Computed values

Formula  Space group  Method  Average volume per atom [Å³ per atom]
Mg2La3YO8  Amm2  MACE-MPA-0 (machine-learned potential)  13.4
YbRbBr3  Pm-3m, No. 221  r2SCAN+SOC  35.4
Ag3SH2  Immm  PBEsol  13.5
Nb4CrCuB4  P4/m  r2SCAN+rVV10  11.4